Calculated properties

1. L21 FeCo2Ge(1 1 0) surface, 4.1 Å film: DFT-PBE (remark: doubtful) density of states within about 0.2 eV of the Fermi level 0.989 states/eV per atom
2. ScBiSb2Te6, two-dimensional structure: DFT-PBEsol (remark: doubtful) ionization energy 5.38 eV
3. cubic AgCuNiSn(1 1 0) surface in F-43m, 4.4 Å film: DFT (LDA) theoretical band gap 0.00 eV
4. rock salt PbSe in Fm-3m, As_Se, 1 in 16: DFT-PBEsol (remark: doubtful) substitution energy 1.26 eV
5. WMoS2Te2 in Cm: PBE0@PBE theoretical smallest direct gap 2.364 eV
6. rhombohedral Hf2PtNiSn2 in R3m: DFT-r2SCAN (remark: doubtful: it includes the strain energy of another functional's geometry) formation energy -0.88 eV/atom
7. rhombohedral B2NP in R3m, Si_P, 1 in 7: DFT (LDA) theoretical gap between filled and empty levels 0.000 eV
8. cubic TaWMo2 in Fm-3m, Hf_Mo, 1 in 16: DFT-PBEsol density of states within about 0.4 eV of the Fermi level 0.513 states/eV per atom
9. cubic ordered Ta0.75Nb0.25 in Fm-3m: DFT-PBE density of states within about 0.4 eV of the Fermi level 1.339 states/eV per atom, highest zone-centre vibration of the computed cell 184.3 cm⁻¹, energy of mixing from Nb and Ta in the Im-3m structure -0.070 meV/atom
10. rhombohedral ZrNbBSi(11-20) surface in R3m, 3.4 Å film: PET-OMat-S (machine-learned potential) surface energy 2.06 J/m2
11. Sc2AlN3 in C2/m, Sr substituting for Sc (site 1 of 2), 25% Sr: DFT-r2SCAN theoretical widest gap near the Fermi level 2.338 eV, theoretical gap between filled and empty levels 0.000 eV
12. TaN, (10-10) film, about 8 Å thick: DFT-HSE06 theoretical band gap 0.00 eV